Calculated properties

Calculations on Mg on Ga's site next to a vacancy of N in wurtzite GaN (P63mc) (charge +1, spin 1/2, about Cs symmetry, nucleus: Ga with 4 N at 1.93 to 1.98 Å, 3.06 Å from the atom with the most spin, mean of 2 alike, the lower in isotropic coupling's size of 2 such) with r2SCAN on HSE06 geometries (remark: this charge is never the stable one; rough, as it's sensitive to the k-mesh; the isotropic part lacks core polarization; in a test radical the isotropic part was over 25% off the all-electron value) yield an isotropic hf interaction constant a of ⁶⁹Ga of 24.0 MHz and a ⁶⁹Ga anisotropic hyperfine parameter b (A∥ = a + 2b) of 1.96 MHz.